Task: estimate the PBE result for LiBeBN2 (space group P-421m).
Answer: formation energy per atom -0.80 eV/atom

Q: What does r²SCAN+U+rVV10 give for Cs3F9Mn2 (space group Cm)?
A: The formation energy per atom is -2.96 eV/atom.

Q: What does r2SCAN give for La2NiO6Ru (space group R-3)?
A: The formation energy per atom is -2.50 eV/atom.

Q: What does r²SCAN+rVV10 give for Ba4CdS5 (space group R-3m)?
A: The formation energy per atom is -2.06 eV/atom.

Q: What does r2SCAN give for HfO12Si3Zr2 (space group Fddd)?
A: The formation energy per atom is -3.43 eV/atom.

Q: What does PBE give for matlockite-type BaFI (space group P4/nmm)?
A: The formation energy per atom is -2.90 eV/atom.

Task: estimate the HSE06 result for NaTe4Tl3 (space group I422).
Answer: formation energy per atom -0.38 eV/atom

In the lab, IrSi (Pnma) shows a formation enthalpy of -0.661 eV/atom (298 K).
Q: What does PBE give for MnP-type IrSi (space group Pnma)?
A: The formation energy per atom is -0.68 eV/atom.

Q: What does r²SCAN+rVV10 give for Ba2La6O11 (space group P-3m1)?
A: The formation energy per atom is -3.54 eV/atom.

When Si2U (phase not stated) is measured, the formation enthalpy is -0.4484 eV/atom (298 K).
Q: What does r2SCAN give for beta-Si2U?
A: The formation energy per atom is -0.42 eV/atom.

Task: estimate the r2SCAN result for KBaLaI6 (space group Fdd2).
Answer: formation energy per atom -1.83 eV/atom

Q: What does PBE give for KCdAs (space group P4/nmm)?
A: The formation energy per atom is -0.43 eV/atom.

Q: What does PBE give for Ga3Zr5 (space group P63/mcm)?
A: The formation energy per atom is -0.51 eV/atom.

Task: estimate the r²SCAN+rVV10 result for cubic BaFeO3.
Answer: formation energy per atom -2.28 eV/atom

Task: estimate the r2SCAN result for Cs3(OH)3·2H2O (space group Amm2).
Answer: formation energy per atom -1.31 eV/atom

Q: What does r2SCAN give for CoPbZr (space group P-62m)?
A: The formation energy per atom is -0.15 eV/atom.